First-principles data

tetragonal La2H5 (space group #141), neutral native hydrogen interstitial, 28-atom cell
functional: HISS
DOS within ~0.4 eV of E_F: 0.115 states/eV per atom

PdBiSe (space group P3m1)
functional: r2SCAN+SOC
DOS within ~0.4 eV of E_F: 0.448 states/eV per atom

orthorhombic Pd5Cu2Sb (space group #69), neutral palladium monovacancy (site 1 of 3), 32-atom cell
functional: HSE
DOS within ~0.4 eV of E_F: 0.306 states/eV per atom

hexagonal Mg7Ga4 (space group #187), silicon incorporated on the gallium sublattice (11-fold site), 1 in 12
functional: r²SCAN
DOS within ~0.4 eV of E_F: 0.277 states/eV per atom

cubic TiIrCoSi (space group #216), arsenic incorporated on the silicon sublattice, 1 in 8
functional: GGA-PBEsol
remark: not the ground state; doubtful: the moment doesn't fit the electron count, so bands are partly filled on this k-mesh
DOS within ~0.4 eV of E_F: 0.698 states/eV per atom
spin polarization around the Fermi energy: -37.99 %
cell spin magnetic moment: 15.48 μB
largest local magnetic moment (spin contribution): 1.428 μB

melanothallite (Cu2OCl2), sulfur incorporated on the chlorine sublattice, 12.5% S
functional: SCAN
DOS within ~0.4 eV of E_F: 0.578 states/eV per atom

cubic LaYAl2 (space group #225), neutral boron in an interstitial position, 32-atom cell
functional: r²SCAN
DOS within ~0.4 eV of E_F: 0.469 states/eV per atom

Nb3MoRu2 (space group P4/mmm), neutral Nb-on-Ru antisite, 24-atom cell
functional: rMS-RPBEl
DOS within ~0.4 eV of E_F: 0.614 states/eV per atom

δ-AuSn, yttrium incorporated on the tin sublattice, 25% Y
functional: HSE
DOS within ~0.4 eV of E_F: 0.357 states/eV per atom

rhombohedral Ca4In3 (space group #148)
functional: optPBE-vdW
DOS within ~0.4 eV of E_F: 0.553 states/eV per atom

trigonal Ru3P2 (space group #164)
functional: r²SCAN
DOS within ~0.4 eV of E_F: 0.522 states/eV per atom

monoclinic Mn6N (space group #12), neutral nitrogen monovacancy, 28-atom cell
functional: r2SCAN+rVV10
DOS within ~0.4 eV of E_F: 1.130 states/eV per atom

monoclinic ScZr4In (space group #12), niobium incorporated on the scandium sublattice, 1 in 6
functional: DFT-LDA
DOS within ~0.4 eV of E_F: 1.204 states/eV per atom

orthorhombic Ba2AgO3 (space group #71), antimony incorporated on the silver sublattice, 1 in 5
functional: mBEEF
DOS within ~0.4 eV of E_F: 0.108 states/eV per atom

tetragonal Hf3TiC2N2 (space group #123), neutral titanium monovacancy, 32-atom cell
functional: r²SCAN
DOS within ~0.4 eV of E_F: 0.208 states/eV per atom

orthorhombic Ca2CuO3 (space group #71), yttrium incorporated on the calcium sublattice, 25% Y
functional: DFT-LDA
DOS within ~0.4 eV of E_F: 0.225 states/eV per atom